Simulation summary

Q: What does r2SCAN meta-GGA give for MgLaPtIn3 (Pmma) (-1.5% biaxial strain in the (001) plane)?
A: The near-Fermi-level density of states (DOS, window half-width ≈ 0.4 eV) is 0.323 states/eV per atom, the strain energy is 5.308 meV/atom and the direction-averaged in-plane stress σ_ip (positive for tension) is -2.511 GPa.

Task: estimate the GFN1-xTB (tight binding) result for MgTi2O4 (Cmcm) (+1.5% biaxial strain in the (001) plane).
Answer: near-Fermi-level density of states (DOS, window half-width ≈ 0.4 eV) 1.002 states/eV per atom, strain energy 2.918 meV/atom and direction-averaged in-plane stress σ_ip (positive for tension) 3.393 GPa